First-principles data

Calculations on Ca2Pd2Ag (space group C2/m, no. 12) with r2SCAN+D3(BJ) yield a calculated bandgap energy of 0.0 eV.
Calculations on LiLuPdSn (space group F-43m, no. 216) with r2SCAN+rVV10 yield an effective mass of electrons of 0.48 mₑ.